We ran MACE-MPA-0 (machine-learned potential) on Hf3Ir2RhAl3 [P-62m] and found that its volume is 17.0 Å3/atom.
When the (110) surface of Sc5MnCu4 [P4/mmm] (6.7 Å film) is calculated with HISS, the density of states N(E) averaged over approximately E_F ± 0.2 eV is 0.533 states/eV per atom and the largest local spin magnetic moment μ_spin is 4.250 μB.
We ran HISS+SOC on a (11-20) film of Y3C2 (about 7 Å thick) (remark: doubtful: this k-mesh is coarse for a metal) and found that its work function is 2.40 eV.
When WTiMo2Se7S [P1] (mid pair) is calculated with rVV10 (remark: doubtful: the reference from which the result counts may be unsound), the pairwise interaction energy ΔE_int (positive = repulsive) is 0.070 eV.
When the (010) Sc3As2 surface [Pnma] (7.7-Å-thick slab) is calculated with r²SCAN, the surface energy σ is 1.50 J/m2.
We ran HSE on Hf5Ti3C2N4 [P1] and found that its density of states N(E) averaged over approximately E_F ± 0.4 eV is 0.247 states/eV per atom.
When Sb substituting for Bi in La4GeBiTe2 [P2/m] (1 in 4) is calculated with GGA-PBEsol, the density of states N(E) averaged over approximately E_F ± 0.4 eV is 0.349 states/eV per atom.
When N substituting for O (site 8 of 8) in HfNbTi2O8 [Pmm2] (1 in 16) is calculated with r2SCAN+D3(BJ), the density of states N(E) averaged over approximately E_F ± 0.4 eV is 0.204 states/eV per atom.
We ran HSE12s on the (101) Sr2Ag surface [I4/mcm] (7.9-Å-thick slab) and found that its theoretical band gap E_g is 0.00 eV.
We ran SCAN+rVV10 on the (010) RbKC2 surface [Pnma] (5.7-Å-thick slab) and found that its VBM depth below vacuum is 3.45 eV.
We ran GGA-PBEsol on the (110) Ru2NiCu surface [P4/mmm] (3.6-Å-thick slab) and found that its surface energy σ is 2.61 J/m2.
We ran GGA-PBEsol on a (100) film of CaZn2GaAl (about 10 Å thick ({100} on the underlying tetragonal axes), with In for the outermost Al) and found that its mean NN distance is 2.642 Å, its distance between the outermost atomic planes is 8.886 Å and its distance from a substituent to the closest unsubstituted atom of the slab is 2.712 Å.
We ran r²SCAN on VGaO3 [Cmcm] (remark: not the ground state) and found that its formation energy is -2.28 eV/atom.
We ran HISS on Si_Ge (3-fold site) in La2Pt2Ge3 [P21/m] (1/12 substitution) and found that its density of states N(E) averaged over approximately E_F ± 0.4 eV is 0.304 states/eV per atom.
We ran r²SCAN on Sc4Ru3Co [I4/mmm] and found that its cell parameter a is 4.489 Å and its lattice parameter c is 12.67 Å.
We ran r2SCAN+SOC on TiTa5W6 [Immm] and found that its volume is 16.7 Å3/atom.
When the (110) Ta5Nb3 surface [P4/mmm] (11.6-Å-thick slab) is calculated with GGA-PBEsol, the work function is 4.73 eV.
We ran HSE on the (101) cadmium selenide surface [P42/mnm] (11.2-Å-thick slab) and found that its electron affinity is 4.09 eV. Measurements on CdSe (hexagonal, P63mc) find an electron affinity of 4.95 eV.
When the (110) IrPt8 surface [I4/mmm] (17.6-Å-thick slab) is calculated with MACE-MPA-0 (machine-learned potential), the surface energy σ is 1.95 J/m2.
We ran HSE on the (010) Mg2Zn2Se3Te surface [Cm] (4.2-Å-thick slab) and found that its mean NN distance is 2.444 Å, its z_max − z_min of the slab's atomic positions is 3.410 Å and its minimum distance between any two atoms is 2.383 Å.
When Ti_In (site 8 of 8) in In8PAs6Sb [Cm] (1/16 substitution) is calculated with LDA (remark: doubtful: the moment doesn't fit the electron count, so bands are partly filled on this k-mesh), the total spin moment per cell is 0.872 μB and the largest local spin magnetic moment μ_spin is 0.616 μB.
When Sb_P (next to 2 P) in HgP2 [P43212] (1/32 substitution) is calculated with HSE, the theoretical widest DOS gap near the Fermi level E_F is 1.601 eV and the theoretical ε(lowest unoccupied) − ε(highest occupied) is 1.601 eV.
We ran GGA-PBEsol on FeCu2Al4 [R-3m] and found that its density of states N(E) averaged over approximately E_F ± 0.2 eV is 0.348 states/eV per atom.
When the (001) surface of Mg2Pd3Zn4 [C2/m] (15.0 Å film) is calculated with r²SCAN, the mean NN distance is 2.601 Å, the z_max − z_min of the slab's atomic positions is 13.86 Å and the minimum distance between any two atoms is 2.504 Å.